First-principles data

r²SCAN with spin–orbit coupling predicts that K2ZnH4 (Pnma, no. 62) has a valence-band spin splitting of 0.00 meV, a valence-band spin-splitting strength αv of 0.00 eV Å, a CB spin splitting of 0.00 meV and a conduction-band spin-splitting coefficient α of 0.00 eV Å. r²SCAN+rVV10 gives BaSeS (Cccm, no. 66) a C11 of 66.1 GPa, a C12 of 28.0 GPa, a C13 of 34.5 GPa, a C22 of 96.7 GPa, a C23 of 13.7 GPa and a C33 of 86.2 GPa.